First-principles data

Compound, Symmetry, experimental value, Method, Remark, Enthalpy of formation [eV atom⁻¹]
MgTaCu4, F-43m, -, r2SCAN-L, doubtful: it includes the strain energy of another functional's geometry, 0.11
Cs2AuCuSe2, "C2/m, #12", -, SevenNet-0 (machine-learned potential), -, -0.77
AlNO4, "P2_1, #4", -, HSE06, -, -1.00
AlTlSb2, "I-42d, #122", -, PET-MAD-S 1.6 (machine-learned potential), -, -0.10
Ni3CuSn2, "P6/mmm, #191", -, SevenNet-l3i5 (machine-learned potential), -, -0.07
MgPd2As, "Fm-3m, #225", -, WC, -, -0.52
Cs2S, "Fm-3m, #225", Cs2S (Pnma): formation enthalpy = -339 kJ/mol (298 K), r2SCAN+D3(BJ), -, -1.29
SrAlSi, "Cmcm, #63", -, revTPSS, doubtful: it includes the strain energy of another functional's geometry, -0.31